formula	symmetry	case	theory	remark	result
chalcopyrite SnCdAs$_2$	-	antisite Cd on the Sn sublattice, at the allowed chemical potentials that minimize its formation energy	r²SCAN+rVV10 with HSE06 band edges	further charges may be stable	formation energy with Fermi level in mid gap 1.35 eV
Au$_5$Ca$_6$Ge	Cmmm	neutral vacant Ge site, germanium-rich environment	DFT (r2SCAN)	-	formation energy 1.03 eV
Ca$_2$TeO$_5$	C2/c	(100) surface plane, outermost layer Ca, subsurface 2 O	DFT (r2SCAN)	-	filled surface states above valence top 0.16 eV; tensile surface stress averaged over directions 1.4 N/m
InCa$_3$P$_3$	Pnma	(001) surface plane, outermost layer Ca, subsurface Ca and P, from the bulk band edges	hybrid DFT (HSE06)	-	electron affinity 1.32 eV
MgBaF$_4$	Cmc2$_1$	(110) surface plane, outermost layer F, subsurface Ba	DFT (r2SCAN)	-	outer atoms move out from slab middle (F) -0.17 Å
Lu3B5O12	Pmna	self-trapped electron	DFT (r2SCAN)	-	trapping energy 0.30 eV; level below conduction band 1.17 eV; distortion energy 0.87 eV
Na$_2$N$_2$H$_{18}$B$_{12}$	P$\bar{3}$m1	(01$\bar{1}$1) surface plane, outermost layer half a plane of H, subsurface half a plane of H and H$_2$B	r²SCAN+rVV10	-	filled surface states above valence top 0.11 eV; tensile surface stress averaged over directions 0.0 N/m
Zn$_2$SiO$_5$	Imm2	(110) surface plane, outermost layer half a plane of O, subsurface ZnO, from the bulk band edges	hybrid DFT (HSE06)	-	electron affinity 3.26 eV